DFT results

uncovered (110) face of molybdenum, surface Mo atom (bonded to 10 Mo, and to O of the adsorbate; 0.1 Å above the adsorbate-free surface's top heavy atom; one of 3 alike) beside reacted MoO2Cl2 (split into ClMo (on Mo), 2 × O (on Mo) and Cl (on Mo)), 0.89 nm⁻² coverage | PBEsol ΔSCF on r2SCAN+rVV10 geometries (remark: its lab check passed, but had no case like this; other products may be lower) | binding energy Eb of the molybdenum 3d5/2 level with respect to the Fermi energy after calibration to one experimental line: 227.96 eV | molybdenum 3d5/2 core-electron binding energy shift (ΔCEBE) from the same level in the substrate: 0.06 eV